DFT results

low-density amorphous InGaZnO$_4$ (5.24 g/cm³), In atom (neighbours O at 2.09, 2.11, 2.19, 2.23 and 2.36 Å; nearest metal Ga at 2.90 Å; 2.26 Å from the defect) at an O vacancy (charge +2; the missing O was bonded to 1 In, 1 Ga and 2 Zn; nearest metals In at 2.3 Å, Zn at 2.4 Å, Zn at 2.5 Å, Ga at 2.8 Å and Zn at 3.4 Å) / HSE06 ΔSCF on r²SCAN geometries (remark: not checked against measurements; a learned potential made the glass; without the cell's charged background, about 0.2 eV higher per unit of positive charge) / XPS chemical shift ΔE$_b$ of the In 3d level relative to its mean in the defect-free film: 0.95 eV